Calculated properties

Zr2ZnAl, (100) film, about 11 Å thick ({110} on the underlying tetragonal axes), with Ga for the outermost Al | HSE12s | density of states within about 0.2 eV of the Fermi level 0.818 states/eV per atom
La2Ru2Ga2C (space group C2/m), (100) surface, 12.9 Å film | r2SCAN | density of states within about 0.2 eV of the Fermi level 0.574 states/eV per atom